With r2SCAN+rVV10, we obtain for KLiRuCl6 (space group P-31c) a magnetic moment of 0.2 μB per atom.
Calculations on LiBaCeCl6 (space group P-31c) with r2SCAN+U yield a magnetic moment of 0.1 μB per atom.
Calculations on RuV4S8 (space group P63/mmc) with r²SCAN yield a magnetic moment of 0.0 μB per atom.
Calculations on BaFe2F7 (space group P-1) with r2SCAN+U yield a magnetic moment of 0.1 μB per atom.
Calculations on Nb6MnAs2 (space group P-62m) with r²SCAN yield a magnetic moment of 0.0 μB per atom.
With r²SCAN, we obtain for La2Fe2GeSi (space group P4mm) a magnetic moment of 0.0 μB per atom.
With r²SCAN, we obtain for Nb12InSn3 (space group Pmmm) a magnetic moment of 0.1 μB per atom.
Calculations on Rb2RhCl6 (space group Fm-3m) with r2SCAN+rVV10 yield a magnetic moment of 0.1 μB per atom.
With r2SCAN+U+rVV10, we obtain for TlTi2Br6 (space group C2/m) a magnetic moment of 0.3 μB per atom.
Calculations on BaNiCrS3 (space group Cmcm) with r²SCAN yield a magnetic moment of 0.3 μB per atom.
With r²SCAN, we obtain for BaIr2Cu (space group R3m) a magnetic moment of 0.2 μB per atom.
With r²SCAN, we obtain for Sc7Hf2 (space group P-31m) a magnetic moment of 0.0 μB per atom.